1. fluorinated monoclinic ZrO2(-111), with 18.0 F per nm², ligand transfer F* + AlH(CH3)2 → H* + AlF(CH3)2, which hands H to a top Zr atom (originally bonded to 5 F and 3 O), 1.33 nm² cell: r²SCAN+rVV10 (remark: the saddle may be that of another motion; the starting site has a lower form; the surface is metastable, as it has a lower form) ΔE_ZPE for the barrier measured from the adsorbed state 0.00 eV, ΔZPE‡ (separated reactants → TS) 0.11 eV
2. the reaction Al(CH3)2Cl* → Al(CH3)Cl* + CH3* on Al/Ni-terminated NiAl(110) precovered with 3.0 (EtCp) per nm², 1.64 nm² cell: harmonic transition-state theory on RPBE//rev-vdW-DF2 (remark: may be too fast, as any rise to the separated fragments isn't counted) decadic logarithm of the reactive sticking coefficient at 300 °C in the absence of blocking by the layer -21.2